Formula	Symmetry	System	Method	Remark	Average electron effective mass [m_0]
Sr2ScIn3O8	R-3m	on the lattice of Sr2In3GaO8	r²SCAN+rVV10	-	0.34
CdPb3Se4	Amm2	-	rev-vdW-DF2	-	0.13
Ag2BaS3SeSi	P2_1	-	r2SCAN meta-GGA	-	0.23
Cu6TaTe8V	P-4m2	(110) plane strained biaxially by +3%	r2SCAN meta-GGA	-	1.27
AgBr7K2	I4/mmm	-	WC	-	0.23
In5AlP5Sb	Pmm2	+1% uniaxial strain along [100]	r2SCAN meta-GGA	-	0.08
B2O6PbSr	R-3	-	BLYP	-	0.98
O4TaTl	P2/c	-	HSE06 hybrid DFT	-	0.68
BiI6MgNa	P312	-	DFT (PBEsol)	doubtful	0.80
CaC2 (calcium dicarbide)	I4/mmm	-	optB88-vdW	-	0.45
C22H12Se4	P-1	on the lattice of C22H12S4	SG4	-	1.73
C3H12AlN	R3m	under 2 GPa	HISS	doubtful	1.63
AsBiSe3	R3m	-	MGGAC	-	0.27
Cs2F6NNa	Fm-3m	under 9 GPa	r²SCAN+D4+SOC	-	1.53
kyanite (Al2O5Si)	-	uniaxial strain ∥ [100]: -0.8%	r2SCAN meta-GGA	-	0.42
Bi2Ge2S2Te3	R3m	(0001) plane strained biaxially by +1.6%	r²SCAN+rVV10	-	0.23